DFT results

InGa2As3 [#156] by GGA-PBEsol => elastic constant C44 30.97 GPa, Poisson's ratio (Hill average) 0.268, Vickers hardness (empirical estimate) 5.209 GPa, longitudinal speed of sound in a polycrystal 4.487 km/s, transverse speed of sound in a polycrystal 2.527 km/s, elastic Debye temperature 288.0 K